DFT results

Crystal  Space group  Method  Result
PbHgNpCl6  P-31c, No. 163  r2SCAN+rVV10  E_form -1.6 eV/atom
Bi2S3  R-3c, No. 167  r2SCAN shifted to the HSE06 gap + spin-orbit coupling  ordinary-ray index of refraction at a wavelength of 589 nm 4.65; index of refraction along c at a wavelength of 589 nm 5.05
LaAuTe  P4/nmm  r2SCAN+rVV10  λ at the reflectance dip 410 nm; reflectance at the dip 35 %
CaH2Cl6  C2/c  r2SCAN+rVV10  n(H 1s) per atom summed over filled states 0.4; normalized first moment of the occupied H 1s projected density of states about the VBM -5.62 eV; n(Cl 3p) per atom summed over filled states 5.4; normalized first moment of the occupied Cl 3p projected density of states about the VBM -2.06 eV
KLi4NbO5  P-1, No. 2  r2SCAN meta-GGA  avg. Bader charge (K) 0.84 e; avg. Bader charge (Li) 0.88 e; avg. Bader charge (Nb) 2.78 e; avg. Bader charge (O) -1.43 e
NiF3  P2/m, No. 10  r2SCAN+U+rVV10  E_form -1.6 eV/atom
NiSe3O9  Cc, No. 9  r2SCAN+U  shortest Se–O bond length 1.59 angstrom; shortest Ni–O bond length 2.03 angstrom
Na3Sr3AlAs4  P63mc  r2SCAN+rVV10  cell volume per atom 27 Å3/atom